We ran r2SCAN+rVV10 on AlN(10-10), with one OH on each top Al and one H on each top N, after adsorbing 8.6 HF per nm² (0.93 nm² cell) (remark: a rebuilt layer, which a real surface needn't reach; from a provisional projection; the starting surface has a lower form) and found that its mean F-Al ICOHP (added F bonded to 2 Al) is -4.02 eV and its mean F-Al bond order ICOBI (added F bonded to 2 Al) is 0.30. When Al(111) + 3.6 F/nm² (adsorbed on the bare surface) (0.83 nm² cell) is calculated with r2SCAN+rVV10 (remark: a rebuilt layer, which a real surface needn't reach; from a provisional projection), the mean F-Al ICOHP (added F bonded to 2 Al) is -4.48 eV and the mean F-Al bond order ICOBI (added F bonded to 2 Al) is 0.35.